DFT results

## TiSn2NbS8 [P3m1]
optB88-vdW results
remark: doubtful: it includes the strain energy of another functional's geometry
energy of formation: -0.91 eV per atom

## Bi₂Te₃ [#166], free-standing 2D crystal, 2-layer
r2SCAN+D3(BJ) results
ionization potential: 5.10 eV
expt.: Bi2Te3 (R-3m): ionisation energy 5.3 eV (photoemission threshold)

## PbGaIn₂Sr₂ [#156], neutral lead vacancy (VPb), cell size N_atoms = 24
DFT (PBE) results
density of states within about 0.4 eV of the Fermi level: 0.538 states/eV per atom

## thortveitite-type Y₂Si₂O₇, (110) face, film thickness 5.4 Å
HSE06@PBE results
calculated smallest direct gap: 5.468 eV

## AlBN₂ [#26], (010) face, film thickness 20.1 Å
DFT (PBEsol) results
electron affinity: 3.25 eV

## WMoSi4 [C2/m], (100) surface, 8.1 Å film
DFT (PBE) results
mean distance to the nearest neighbour: 2.563 Å
distance between the film's outermost nuclei: 6.236 Å
shortest distance between two atoms: 2.529 Å

## CuPt-type GaAs₀.₅Sb₀.₅, neutral antisite arsenic on the antimony sublattice (AsSb), cell size N_atoms = 28
DFT (PBE) results
density of states within about 0.4 eV of the Fermi level: 0.044 states/eV per atom

## ordered Zn₀.₂₅Cd₀.₇₅Te [#221]
DFT (r2SCAN) results
volume: 27.2 Å³ per atom

## ordered In₀.₂Ga₀.₄Al₀.₄As [#160]
DFT (PBEsol) results
mean electron mass: 0.04 electron masses

## Ca₄SiI₂Br₂ [#111]
PET-OMAD-S (machine-learned potential) results
highest zone-centre vibration of the computed cell: 242.5 cm⁻¹

## BeF₂ [#180], (10-11) face, film thickness 13.3 Å
hybrid DFT (HSE06) results
electron affinity: 2.19 eV

## Al₃Ta, film, in (100) orientation,, about 8 Å thick, with palladium in place of the outermost aluminum
DFT (PBEsol) results
work function: 4.39 eV